Formula; Case; Theory; Remark; Charge on the ruthenium centre in the product by Hirshfeld partitioning [e]
the gas-phase reaction Ru(cymene) + Si(OH)3(Si(OH)3) → Ru(Si(OH)3)2(cymene); "second reactant: a molecular model of an oxygen vacancy, which is an Si-Si bond; surface modeled: silica; cymene: p-cymene"; ωB97X-D3(BJ); the new group bends back onto the metal, which a surface may not allow; 0.17
vapor-phase conversion of Ru(CH2CHCHCH2)(CO)2 into RuH(CH2CHCHCH2)Br(CO)2 via HBr oxidative addition; -; ωB97X-D3(BJ); a species has a lower, rearranged form; 0.28